First-principles data

clean NiSi(010) (Pnma setting, b the shortest axis), C atom (bonded to 2 O and C, and to Si of the surface) of intact adsorbed CF3COOH, surface concentration Γ = 0.89 nm⁻² by r2SCAN ΔSCF on r2SCAN+rVV10 geometries (remark: not checked against measurements; the thin slab distorts; the surface is metastable, as it has a lower form; at best metastable, as a reacted form is lower) → ΔBE(C 1s) vs. C bonded to 2 O and C in CF3COOH(g) after adding Φ of the adsorbate-free surface -4.38 eV, initial-state contribution to the C 1s core-level shift relative to C bonded to 2 O and C in gas-phase CF3COOH (work function of the adsorbate-free surface added) -0.75 eV, final-state effect on the carbon 1s core-level shift from carbon bonded to 2 O and another C in an isolated CF3COOH molecule after vacuum-level alignment with the adsorbate-free surface's work function -3.63 eV
hydroxylated α-Al2O3(0001), with 15.3 bridging OH per nm², C atom (bonded to 3 H and Al; one of 2 alike) of intact adsorbed AlMe2Cl, coverage 0.73 per nm² by HSE06 ΔSCF on r2SCAN+rVV10 geometries (remark: not checked against measurements) → C 1s XPS chemical shift vs. gas-phase Al(CH3)2Cl (its C bonded to 3 H and Al) -2.56 eV